First-principles data

We ran DD-r2SCAN on the Li(Ga)–Mg(Ga) pair in alpha-gallium nitride (lowest formation energy configuration for each q) (remark: the pair may not be bound; not checked against measurements) and found that its minimum principal component of the elastic dipole tensor, charge state -3, Fermi level at the valence band maximum (positive for expansion) is 6.0 eV, its intermediate principal value of the elastic dipole tensor (positive = expansive) for charge state -3, Fermi level at the VBM is 6.4 eV and its elastic dipole tensor, max. principal value (q = -3, EF at VBM, > 0 for expansion) is 10.9 eV.
When N on As's site next to a vacancy of Ga in zinc-blende GaAs [F-43m] (in its lowest form at each charge) is calculated with DFT (r2SCAN), the minimum principal component of the elastic dipole tensor, charge state -3, Fermi level at the valence band maximum (positive for expansion) is -16.8 eV, the intermediate principal value of the elastic dipole tensor (positive = expansive) for charge state -3, Fermi level at the VBM is -16.8 eV and the elastic dipole tensor, max. principal value (q = -3, EF at VBM, > 0 for expansion) is -9.3 eV.
We ran DD-r2SCAN on N on O's site next to Y on Hf's site in HfO2 [Pca21] (in its lowest form at each charge) (remark: the supercell may bias an open shell's anisotropy; not checked against measurements) and found that its minimum principal component of the elastic dipole tensor, charge state +1, Fermi level at the valence band maximum (positive for expansion) is 8.8 eV, its intermediate principal value of the elastic dipole tensor (positive = expansive) for charge state +1, Fermi level at the VBM is 16.8 eV and its elastic dipole tensor, max. principal value (q = +1, EF at VBM, > 0 for expansion) is 25.8 eV.
When the Cl(O)–V(Al) pair in sapphire (aluminum oxide) (lowest formation energy configuration for each q) is calculated with DD-r2SCAN (remark: not checked against measurements), the minimum principal component of the elastic dipole tensor, charge state -2, Fermi level at the valence band maximum (positive for expansion) is 9.5 eV, the intermediate principal value of the elastic dipole tensor (positive = expansive) for charge state -2, Fermi level at the VBM is 18.5 eV and the elastic dipole tensor, max. principal value (q = -2, EF at VBM, > 0 for expansion) is 30.4 eV.
We ran DFT (PBEsol) on the Zr(Ni)–V(Ni) pair in fcc nickel (most stable configuration on the diffusion path) (remark: the same calculation in RPBE missed its lab check) and found that its lowest eigenvalue of the elastic dipole tensor (positive for lattice expansion) is 1.4 eV, its intermediate principal elastic dipole component (sign convention: positive = expansive) is 8.6 eV and its maximum eigenvalue of the elastic dipole tensor Pij (positive = expansive) is 9.6 eV.
When C on P's site next to Se on P's site in zinc-blende InP [F-43m] (in its lowest form at each charge) is calculated with DFT (r2SCAN), the lowest eigenvalue of the elastic dipole tensor in charge state 0 (positive for lattice expansion) is -6.6 eV, the median of the three elastic dipole tensor eigenvalues for the defect with charge 0 (positive when the crystal tends to expand) is -6.5 eV and the largest principal value of the elastic dipole tensor in charge state 0 (positive for lattice expansion) is -5.6 eV.
We ran hybrid DFT (HSE06) on the Ga(Zr)–V(O) pair in monoclinic zirconium dioxide (lowest formation energy configuration for each q) (remark: not checked against measurements) and found that its minimum principal component of the elastic dipole tensor, charge state -1, Fermi level at the valence band maximum (positive for expansion) is -7.3 eV, its intermediate principal value of the elastic dipole tensor (positive = expansive) for charge state -1, Fermi level at the VBM is -1.7 eV and its elastic dipole tensor, max. principal value (q = -1, EF at VBM, > 0 for expansion) is 0.6 eV.
When the N(Te)–V(Te) pair in zinc-blende ZnTe (lowest formation energy configuration for each q) is calculated with DD-r2SCAN (remark: not checked against measurements), the minimum principal component of the elastic dipole tensor, charge state +1, Fermi level at the valence band maximum (positive for expansion) is -9.0 eV, the intermediate principal value of the elastic dipole tensor (positive = expansive) for charge state +1, Fermi level at the VBM is -8.3 eV and the elastic dipole tensor, max. principal value (q = +1, EF at VBM, > 0 for expansion) is -4.0 eV.
We ran DFT (r2SCAN) on B on C's site next to Ga on Si's site in 4H-SiC [P63mc] (in its lowest form at each charge) (remark: not checked against measurements) and found that its lowest eigenvalue of the elastic dipole tensor in charge state 0 (positive for lattice expansion) is 2.7 eV, its median of the three elastic dipole tensor eigenvalues for the defect with charge 0 (positive when the crystal tends to expand) is 16.7 eV and its largest principal value of the elastic dipole tensor in charge state 0 (positive for lattice expansion) is 17.7 eV.
We ran DFT (r2SCAN) on the C(O)–P(Si) pair in alpha-quartz silica (lowest formation energy configuration for each q) (remark: the supercell may bias an open shell's anisotropy; not checked against measurements) and found that its minimum principal component of the elastic dipole tensor, charge state +1, Fermi level at the valence band maximum (positive for expansion) is -2.3 eV, its intermediate principal value of the elastic dipole tensor (positive = expansive) for charge state +1, Fermi level at the VBM is -1.3 eV and its elastic dipole tensor, max. principal value (q = +1, EF at VBM, > 0 for expansion) is 3.7 eV.
We ran hybrid DFT (HSE06) on the S(As)–V(In) pair in CuAu-type In₀.₅Ga₀.₅As (atomically ordered alloy, global-minimum geometry for each charge state q) (remark: not checked against measurements) and found that its minimum principal component of the elastic dipole tensor, charge state -2, Fermi level at the valence band maximum (positive for expansion) is -13.6 eV, its intermediate principal value of the elastic dipole tensor (positive = expansive) for charge state -2, Fermi level at the VBM is -13.1 eV and its elastic dipole tensor, max. principal value (q = -2, EF at VBM, > 0 for expansion) is -5.2 eV.
When La on Zr's site next to interstitial H in ZrSiO4 [I41/amd] (in its lowest form at each charge) is calculated with HSEsol (remark: not checked against measurements), the lowest eigenvalue of the elastic dipole tensor in charge state 0 (positive for lattice expansion) is 23.2 eV, the median of the three elastic dipole tensor eigenvalues for the defect with charge 0 (positive when the crystal tends to expand) is 26.0 eV and the largest principal value of the elastic dipole tensor in charge state 0 (positive for lattice expansion) is 30.6 eV.
We ran DD-r2SCAN on the Znᵢ defect in cubic BN (boron nitride) [#216] (most stable configuration on the diffusion path) (remark: not checked against measurements) and found that its lowest eigenvalue of the elastic dipole tensor in charge state 0 (positive for lattice expansion) is 38.9 eV, its median of the three elastic dipole tensor eigenvalues for the defect with charge 0 (positive when the crystal tends to expand) is 44.4 eV and its largest principal value of the elastic dipole tensor in charge state 0 (positive for lattice expansion) is 74.9 eV.
We ran hybrid DFT (HSE06) on Hg on Sn's site in rutile SnO2 [P42/mnm] (in its lowest form at each charge) (remark: the supercell may bias an open shell's anisotropy; not checked against measurements) and found that its minimum principal component of the elastic dipole tensor, charge state +1, Fermi level at the valence band maximum (positive for expansion) is -3.9 eV, its intermediate principal value of the elastic dipole tensor (positive = expansive) for charge state +1, Fermi level at the VBM is 2.0 eV and its elastic dipole tensor, max. principal value (q = +1, EF at VBM, > 0 for expansion) is 9.0 eV.
We ran DFT (PBEsol) on the Feᵢ defect in alpha-quartz germania [#152] (most stable configuration on the diffusion path) (remark: a rival form or path lies close; the supercell may bias an open shell's anisotropy; not checked against measurements) and found that its minimum principal component of the elastic dipole tensor, charge state +2, Fermi level at the valence band maximum (positive for expansion) is -1.5 eV, its intermediate principal value of the elastic dipole tensor (positive = expansive) for charge state +2, Fermi level at the VBM is 2.1 eV and its elastic dipole tensor, max. principal value (q = +2, EF at VBM, > 0 for expansion) is 2.4 eV.
We ran DD-r2SCAN on F on O's site next to a vacancy of O in hexagonal La2O3 [P-3m1] (in its lowest form at each charge) (remark: the spin is unsure; the supercell may bias an open shell's anisotropy; not checked against measurements) and found that its minimum principal component of the elastic dipole tensor, charge state -3, Fermi level at the valence band maximum (positive for expansion) is 5.1 eV, its intermediate principal value of the elastic dipole tensor (positive = expansive) for charge state -3, Fermi level at the VBM is 16.4 eV and its elastic dipole tensor, max. principal value (q = -3, EF at VBM, > 0 for expansion) is 19.1 eV.